DFT results

At the r2SCAN+rVV10 level, the band of the scissor of CH2 bonded to two C (mixed with the antisymmetric deformation of CH3 bonded to C; one mode per cell) at the reacting site after the step O-H* + O-Si(nPr)Cl2* → (O)2Si(nPr)Cl* + HCl (earlier: Si(nPr)Cl3 binds at O-H and loses Cl as HCl) on amorphous SiO2 surface carrying 4.1 × 10¹⁴ OH/cm² (cell area 1.5 nm²) (remark: not checked against measurements; one small patch, and a learned potential made the glass; the product may have lower forms) shows an IR intensity per cell from the dynamic dipole normal to the surface of 0.5 km/mol.
According to rev-vdW-DF2, the band of the Ru-C stretch of C bonded to O and Ru (one mode per cell) at the reacting site after the step CoCp(CO)2 → Co(C5H5)(CO)* + CO* on Ru(0001) with no preadsorbed species (cell area 1.0 nm²) (remark: not checked against measurements; the product may have lower forms) has an IR intensity per cell from the dynamic dipole normal to the surface of 1.4 km/mol.